Calculated properties

Formula; Case; Theory; Minimum Sb–H distance between central atom and ligand [Å]; max. central atom-ligand distance d(Sb-H) [Å]; Sb–N separation [Å]; θ(H–Sb–H) [deg]; Smallest angle subtended at antimony by its hydrogen and nitrogen neighbours [deg]; Maximum bond angle θ(H-Sb-N) [deg]
gaseous SbH2(NEt2); name: (diethylamido)dihydridoantimony; ωB97X-D3(BJ); 1.704; 1.718; 2.022; 91; 97; 98